Crystal, Space group, Case, Functional, Remark, Result
orthorhombic Si₂WZr, #47, pressure: 3 GPa, r²SCAN+rVV10, -, density of states within about 0.2 eV of the Fermi level 0.510 states/eV per atom; mean Fermi velocity 5.859 10⁵ m/s
hexagonal Fe₄Sb₂Zr₃, #189, +3% uniaxial deformation along [11-20], PBEsol, "doubtful: the average over energy may be far from the value at the Fermi level itself, and can even change the other way", density of states within about 0.2 eV of the Fermi level 0.811 states/eV per atom